Computed values

Crystal	Symmetry	Case	Method	Remark	Result
tetragonal CsMg₄SbBi₂	P4/mmm, tetragonal	-	DFT (PBEsol)	-	calculated energy gap 0.78 eV
tetragonal BePbZn₂S₄	I4̄2m, tetragonal	-	DFT (PBEsol)	-	m_e* 0.43 m_0
In2Ga4AlAsSb6	Cm	-	DFT (PBEsol)	-	formation energy -0.12 eV atom⁻¹
tetragonal Ti₂CuPd₅	I4/mmm, tetragonal	-	EAM (force field)	-	G_Hill 36.15 GPa; Young's modulus (Voigt–Reuss–Hill average) 99.64 GPa; highest phonon frequency at q = 0 for the cell used in the calculation 265.3 1/cm; Poisson's ratio (Voigt–Reuss–Hill average) 0.378; longitudinal sound velocity v_l (polycrystalline) 4.447 km s⁻¹; S-wave velocity of the polycrystalline material 1.968 km s⁻¹
rhombohedral YSc₃GaN₅	R3m, rhombohedral	-	PET-OMat-S (machine-learned potential)	-	single-crystal elastic constant C44 76.89 GPa; Poisson's ratio (Voigt–Reuss–Hill average) 0.289; longitudinal sound velocity v_l (polycrystalline) 7.655 km s⁻¹; S-wave velocity of the polycrystalline material 4.168 km s⁻¹; Debye temperature Θ_D from the average sound velocity 607.9 K
full-Heusler MnCo₂Ge	-	at 10 GPa	HISS	-	atomic volume 11.3 Å³/atom
tetragonal Hf₂TiCN₂	I4/mmm, tetragonal	-	r2SCAN-L	-	N(E) within ~0.2 eV of E_F 0.273 states/eV per atom
Fe2GaV	Fm-3m	-1.5% biaxial strain in the (001) plane	DFT (PBEsol)	without LO-TO splitting	highest phonon wavenumber at q = 0 (without LO–TO splitting) 321 1/cm